Simulation summary

thermal ALD of MoSi2 on Mo/Si-terminated tetragonal MoSi2(110) from MoO2Cl2, then SiH3N(CH3)2, doses: 10 Pa for 2 s then 100 Pa for 10 s, with 5 s purges by a mean-field microkinetic model on RPBE//rev-vdW-DF2 (worse than guessing on published processes) (remark: this model missed its lab check; some by-products' volatility is assumed; no growth of MoSi2, with solid SiO2 favoured; that may be false, as this functional puts deposition too far uphill; not yet steady) -> net Mo gain per ALD cycle at a substrate temperature of 200 °C 0.022 atoms/nm², net Si gain per ALD cycle at a substrate temperature of 200 °C 0.045 atoms/nm²